fluorinated ($\bar{1}$11) facet of m-HfO$_2$ carrying 18.3 F per square nanometre, reaction HfCl* + 3 F* → Hf vacancy + HfF3Cl(g) at a top Hf atom (originally bonded to already come out onto the surface, 6.3 Å from its site, and has 6 F), for a reconstructed variant of the surface, lateral cell area 1.31 nm²; rev-vdW-DF2//r²SCAN+rVV10 (remark: not checked against measurements; the surface has many rebuilt forms, and lower ones may exist; the surface is metastable, as it has a lower form); energy to desorb the etch product 2.21 eV